Computed values

| Compound | Symmetry | Case | Method | Remark | Result |
|---|---|---|---|---|---|
| Bi2AgS3F | No. 11 | - | r2SCAN+D4 | doubtful | hole conductivity effective mass (directional harmonic mean) 0.684 m_e |
| Ga2In2Ti2Ca | No. 44 | - | DFT-HSE06 | - | B_0 80 GPa |
| GaRu4 | No. 87 | - | DFT-HSE06 | - | electronic DOS in a window of about ±0.4 eV centered on the Fermi energy 0.822 states/eV per atom |
| BaAl2O4 | P6322 | Zr substituting for Al, 1 in 12 | AM05 | doubtful: it includes the strain energy of another functional's geometry | substitution energy 1.58 eV |
| PbZnBa | No. 194 | point defect Cd(Zn), substitution level 1/8 | DFT-HSE06 | - | theoretical electronic gap between occupied and empty levels 0.000 eV |
| MoMgF5 | No. 15 | - | DFT-HSE06 | not the ground state | theoretical largest eigenvalue gap in the neighborhood of the Fermi level 3.474 eV; theoretical electronic gap between occupied and empty levels 3.474 eV; highest spin magnetic moment among all atomic sites 2.618 Bohr magnetons |
| Pd11SiIn4 | No. 5 | distant dopant pair | DFT-PBEsol | doubtful | E(pair) − E(isolated defects) -0.264 eV |
| Pb3NiY5 | No. 193 | point defect Co(Ni), substitution level 1/4 | DFT-r2SCAN | - | substitution energy 0.75 eV |
| GaIn5TeSe5 | No. 8 | 2D form, number of layers: 1 | rVV10 | - | hole conductivity effective mass (directional harmonic mean) 0.276 m_e |
| PtSn2 | P21/c | (010) surface, 13.1 Å film | PET-OMAD-S (machine-learned potential) | - | surface energy 0.87 J/m² |
| BiAg14Au | No. 38 | - | DFT-HSE06 | - | electronic DOS in a window of about ±0.4 eV centered on the Fermi energy 0.260 states/eV per atom |
| CoFCl | No. 11 | 2D form, 2L | DFT-HSE06 | - | total magnetic moment per atom 1.00 μ_B/atom |
| PdCo3Fe2 | No. 156 | - | DFT-r2SCAN | doubtful: it includes the strain energy of another functional's geometry | formation energy 0.10 eV/atom |
| Co11Fe | No. 5 | point defect C(Co) (site 4 of 4), substitution level 1/33 | DFT-r2SCAN | - | a-axis lattice constant 7.435 Å; b lattice parameter 4.292 Å; unit-cell parameter c 8.500 Å; doped-site bond distance d_avg, averaged over the 12 nearest neighbours 2.563 Å; atomic volume change ΔΩ/Ω_0 0.978 % |
| Al3Ag(100) surface | No. 129 | 7.2 Å thick film | r2SCAN+D4 | - | surface energy 1.18 J/m² |
| α-MoNiO4 | - | point defect Pt(Ni) (site 2 of 2), substitution level 1/4 | DFT-PBEsol | doubtful: the moment doesn't fit the electron count, so bands are partly filled on this k-mesh | total spin moment m_s of the cell 5.333 Bohr magnetons; highest spin magnetic moment among all atomic sites 1.449 Bohr magnetons |